Calculated properties

PBEsol gives CuK₄P₂ (space group R-3m) (on the lattice of K4CdP2) a mean distance to the nearest neighbour of 2.875 Å and a mean distance from the Cu site to its 2 nearest neighbours of 2.165 Å. PBE predicts that Ti₂SrBaO₆ (space group Amm2) (+3% biaxial strain in the (001) plane, other dimensions held) has a mean distance to the nearest neighbour of 2.096 Å, a shortest distance from Ba to its first shell of neighbours of 2.822 Å and a longest distance from Ba to its first shell of neighbours of 2.991 Å. PBEsol predicts that a 2D slab of Pb₅CdO₆ (on the lattice of CdSn5O6) has a mean distance to the nearest neighbour of 2.225 Å, a height between the outermost atoms of 2.596 Å and a mean distance from the Pb site to its 4 nearest neighbours of 2.294 Å. PBE+D3(BJ) gives GaTlSeTe (space group P-6m2) (+3% biaxial strain in the (0001) plane, other dimensions held) a mean distance to the nearest neighbour of 2.681 Å, a shortest distance from Tl to its first shell of neighbours of 2.759 Å and a longest distance from Tl to its first shell of neighbours of 2.887 Å. PBE gives Ca3Ti2SnO9 (space group Pm) (on the lattice of Pb3Ti2SnO9) a mean distance to the nearest neighbour of 2.004 Å and a mean distance from the Ca site to its first shell of neighbours of 2.611 Å. LDA gives Ta₂Si₂CGe₃ (space group Cmm2) (on the lattice of Pb2Si2CGe3) a mean distance to the nearest neighbour of 2.268 Å and a mean distance from the Ta site to its first shell of neighbours of 2.349 Å. PBEsol predicts that corundum V₂O₃ (+2.4% uniaxial strain along [0001], other dimensions held) has a mean distance to the nearest neighbour of 1.967 Å, a shortest distance from O to its first shell of neighbours of 1.967 Å and a longest distance from O to its first shell of neighbours of 2.024 Å. r2SCAN predicts that brookite (TiO₂) (+1.8% shear strain between [010] and [001]) has a mean distance to the nearest neighbour of 1.890 Å, a shortest distance from O to its first shell of neighbours of 1.872 Å and a longest distance from O to its first shell of neighbours of 2.078 Å. rev-vdW-DF2 gives HgZnTe2 (space group Pmn21) (on the lattice of PbZnTe2) a mean distance to the nearest neighbour of 2.646 Å and a mean distance from the Hg site to its 3 nearest neighbours of 2.802 Å. r2SCAN+rVV10 gives Al₂B₂N₃As (space group P-6m2) (on the lattice of Al2B2N3P) a mean distance to the nearest neighbour of 1.845 Å and a mean distance from the As site to its 3 nearest neighbours of 1.845 Å. PBEsol predicts that CrB2 (space group P63/mmc) (on the lattice of WB2) has a mean distance to the nearest neighbour of 1.932 Å and a mean distance from the Cr site to its 10 nearest neighbours of 2.334 Å. PBE gives CuPt-ordered AlGaAs₂ (+3.6% biaxial strain in the (0001) plane, other dimensions held) a mean distance to the nearest neighbour of 2.514 Å, a shortest distance from Ga to its first shell of neighbours of 2.521 Å and a longest distance from Ga to its first shell of neighbours of 2.562 Å. PBE+D3(BJ) gives ReVSe₄ (space group P-6m2) (on the lattice of MoReSe4) a mean distance to the nearest neighbour of 2.499 Å and a mean distance from the V site to its 6 nearest neighbours of 2.472 Å. PBEsol predicts that cubic TiSrO₃ (space group Pm-3m) (-3% biaxial strain in the (111) plane, other dimensions held) has a mean distance to the nearest neighbour of 2.062 Å, a shortest distance from Sr to its first shell of neighbours of 2.672 Å and a longest distance from Sr to its first shell of neighbours of 2.728 Å. PBEsol predicts that Ga₂In₂PSb₃ (space group Amm2) (+2.4% biaxial strain in the (001) plane, other dimensions held) has a mean distance to the nearest neighbour of 2.625 Å, a shortest distance from In to its first shell of neighbours of 2.682 Å and a longest distance from In to its first shell of neighbours of 2.870 Å. PBEsol predicts that Al₆Pt₆W (space group Cm) (-3% biaxial strain in the (001) plane, other dimensions held) has a mean distance to the nearest neighbour of 2.484 Å, a shortest distance from W to its first shell of neighbours of 2.571 Å and a longest distance from W to its first shell of neighbours of 3.290 Å. r2SCAN gives VO₂F (space group P4/mmm) (on the lattice of NbO2F) a mean distance to the nearest neighbour of 1.956 Å and a mean distance from the V site to its 6 nearest neighbours of 1.966 Å. LDA gives NbScLu₂ (space group Pmm2) (on the lattice of Y2ScNb) a mean distance to the nearest neighbour of 3.157 Å and a mean distance from the Lu site to its 12 nearest neighbours of 3.227 Å. PBE predicts that cuprite Cu₂O (+4.5% biaxial strain in the (001) plane, other dimensions held) has a mean distance to the nearest neighbour of 1.922 Å, a shortest distance from Cu to its first shell of neighbours of 1.922 Å and a longest distance from Cu to its first shell of neighbours of 1.922 Å. PBE gives Mn6Ga2CN (space group P4/mmm) (-2.25% uniaxial strain along [001], other dimensions held) a mean distance to the nearest neighbour of 2.024 Å, a shortest distance from Mn to its first shell of neighbours of 1.839 Å and a longest distance from Mn to its first shell of neighbours of 1.895 Å. PBEsol gives a 2D slab of TiSe₂ (on the lattice of HfSe2) a mean distance to the nearest neighbour of 2.584 Å, a height between the outermost atoms of 2.892 Å and a mean distance from the Ti site to its 6 nearest neighbours of 2.584 Å. PBEsol predicts that Sn₂Fe (space group Fmmm) (+2% uniaxial strain along [001], other dimensions held) has a mean distance to the nearest neighbour of 2.720 Å, a shortest distance from Fe to its first shell of neighbours of 2.625 Å and a longest distance from Fe to its first shell of neighbours of 2.784 Å. PBEsol gives Al₂In₃P₃As₂ (space group Cm) (+1.5% biaxial strain in the (001) plane, other dimensions held) a mean distance to the nearest neighbour of 2.466 Å, a shortest distance from Al to its first shell of neighbours of 2.390 Å and a longest distance from Al to its first shell of neighbours of 2.483 Å. PBEsol gives CoFeNbSi (space group F-43m) (+3% uniaxial strain along [110], other dimensions held) a mean distance to the nearest neighbour of 2.505 Å, a shortest distance from Fe to its first shell of neighbours of 2.507 Å and a longest distance from Fe to its first shell of neighbours of 2.567 Å.